O10Si2SnSr2Zr(1 1 0) (P-1, triclinic) (against: GaN) was studied in band alignment (HSE06, as a correction to r2SCAN), where its ΔE_c relative to GaN (HSE06) equals 1.39 eV, its HSE06 hole injection barrier from GaN equals 1.21 eV and its lower of the HSE06 electron and hole injection barriers from GaN equals 1.21 eV.
WCrCo2B2 (tungsten chromium cobalt boride) (Pmn21, orthorhombic) was studied in r²SCAN, where its atomic volume equals 9.7 Å³/atom.